| formula | space group | theory | polycrystalline transverse sound velocity [km/s] | θ_D from elastic constants [K] |
|---|---|---|---|---|
| cubic Na₈SO₃ | Pm-3m | GGA-PBEsol | 3.235 | 422.0 |